First-principles data

Calculations on CaMgP2O7 (space group P-1) with r²SCAN yield an electron occupation of the 3p subshell per phosphorus atom of 1.1, a normalized first moment of the occupied P 3p projected density of states about the VBM of -5.26 eV, an electron occupation of the 2p subshell per oxygen atom of 5.1 and a normalized first moment of the occupied O 2p projected density of states about the VBM of -2.86 eV.
With r²SCAN, we obtain for Ca3CuAl3Si2 (space group P-62m) a principal component of the electric field gradient at the calcium site of -0.81 ×10²¹ V/m², an electric field gradient asymmetry η at the calcium nucleus of 0.82, a Ca quadrupolar coupling constant C_Q (absolute value) of 0.795 MHz, a highest nuclear quadrupole resonance frequency of calcium of 0.158 MHz, a principal component of the electric field gradient at the copper site of 1.69 ×10²¹ V/m² and an electric field gradient asymmetry η at the copper nucleus of 0.00.
With r²SCAN, we obtain for Hf2ZrN (space group Pnna) a reflectance (λ = 450 nm) of 49 %, a reflectance (λ = 550 nm) of 49 %, a reflectance (λ = 633 nm) of 51 % and a reflectance (λ = 650 nm) of 52 %.
With r²SCAN, we obtain for Zr2Mn3Ge (space group P63/mmc) a formation energy from the elements of -0.38 eV atom⁻¹.
With r²SCAN, we obtain for BaCoSi2 (space group Pmmn) a colour parameter L* of 73, a CIELAB a* of 4, a b* coordinate in CIELAB colour space of 11 and a chroma C* of 12.
With r2SCAN+U, we obtain for K2UWO6 (space group I4/mmm) a principal component of the electric field gradient at the potassium site of -0.49 ×10²¹ V/m², an electric field gradient asymmetry η at the potassium nucleus of 0.03, a K quadrupolar coupling constant C_Q (absolute value) of 0.713 MHz, a highest nuclear quadrupole resonance frequency of potassium of 0.356 MHz, a principal component of the electric field gradient at the tungsten site of -6.51 ×10²¹ V/m² and an electric field gradient asymmetry η at the tungsten nucleus of 0.03.
With r²SCAN, we obtain for HfTi2Al (space group Cmcm) an average Hf Bader charge of 0.11 e, an average Ti Bader charge of 0.52 e and an average Al Bader charge of -1.15 e.
With r2SCAN+rVV10, we obtain for C4H6N4O4 (space group P-1) an electron effective mass at 9° from c* of 1.4 mₑ, an electron effective mass at 13° from [1−10] of 3.6 mₑ and an electron effective mass at 14° from [110] of 4.5 mₑ.
With r2SCAN+rVV10, we obtain for ordered ReSe0.5S1.5 (space group P-1) an elastic modulus c24 of -0.6 GPa, an elastic modulus c25 of 0.0 GPa, an elastic modulus c26 of 3.6 GPa, an elastic modulus c34 of 0.5 GPa, an elastic modulus c35 of -0.2 GPa and an elastic modulus c36 of -0.1 GPa.
With r²SCAN, we obtain for Hf6RhSb2 (space group P-62m) a principal component of the electric field gradient at the rhodium site of 18.5 ×10²¹ V/m², an electric field gradient asymmetry η at the rhodium nucleus of 0.00, a principal component of the electric field gradient at the antimony site of -2.27 ×10²¹ V/m², an electric field gradient asymmetry η at the antimony nucleus of 0.00, a Sb quadrupolar coupling constant C_Q (absolute value) of 29.8 MHz and a highest nuclear quadrupole resonance frequency of antimony of 8.94 MHz.
Calculations on Fr2Np3O8(TeO3)2 (space group P-1) with r2SCAN shifted to the HSE06 gap yield a direct optical absorption onset E_onset at 1 μm⁻¹ of 3.78 eV, a computed optical absorption onset relative to E_g of 0.37 eV, a direct optical absorption onset E_onset at 10 μm⁻¹ of 4.68 eV, an α_direct at λ = 589 nm of 0.00 per μm and an ideal PCE at 0.5 μm absorber thickness (direct transitions only) of 0.4 %.
With r²SCAN, we obtain for CaLaPd4Si4 (space group P4/mmm) an electron occupation of the 5d subshell per lanthanum atom of 2.2, a La 5d-band center vs. E_F (occupied states) of -2.60 eV, an electron occupation of the 4f subshell per lanthanum atom of 0.2, a La 4f-band center vs. E_F (occupied states) of -2.41 eV, an electron occupation of the 4d subshell per palladium atom of 9.3 and a Pd 4d-band center vs. E_F (occupied states) of -3.81 eV.
Calculations on Na2AgSbCl8 (space group P2/m) with r2SCAN+rVV10 yield a Bader volume averaged over Na sites of 9.7 Å3, a Bader volume averaged over Ag sites of 23.0 Å3, a Bader volume averaged over Sb sites of 12.4 Å3 and a Bader volume averaged over Cl sites of 32.3 Å3.
Calculations on Nb2In5 (space group P4/mbm) with r²SCAN yield a G-modulus of 61.9 GPa, a tensile modulus of 154 GPa, a Poisson's coefficient ν of 0.24, a ρ_calc of 8.33 g/cc, a K of 99.3 GPa and a universal elastic anisotropy index of 0.13.
Calculations on Na3FeO3 (space group P21/c) with r2SCAN+U yield an electron occupation of the 3d subshell per iron atom of 5.8, a normalized first moment of the occupied Fe 3d projected density of states about the VBM of -4.67 eV, an electron occupation of the 2p subshell per oxygen atom of 5.3 and a normalized first moment of the occupied O 2p projected density of states about the VBM of -1.75 eV.
Calculations on La5Sc (space group P-62m) with r²SCAN yield an atomic volume of 35.6 Å³ per atom.